Calculated properties

With r2SCAN, we obtain for carbon (C) in R3̄m (remark: doubtful: it includes the strain energy of another functional's geometry) an energy relative to the P63/mmc structure of 1.65 meV/atom.